First-principles data

Formula  System  Theory  Total Hirshfeld charge of the reactant 1 fragment [e]  Total spin population on the atoms of the first reactant
the reactant complex of the gas-phase oxidative addition Rh(acac) + Cl2 → Rh(acac)Cl2  triplet; acac: acetylacetonate  ωB97X-D3(BJ)  -0.04  1.97
the reactant complex of the gas-phase protolysis ReCl5 + HN(CH3)2 → Re(N(CH3)2)Cl4 + HCl  triplet  ωB97X-V  -0.25  1.99
product complex of the gas-phase silylation MnCp2 + SiH4 → Mn(SiH3)Cp + CpH  sextet  ωB97X-D3(BJ)  0.22  4.94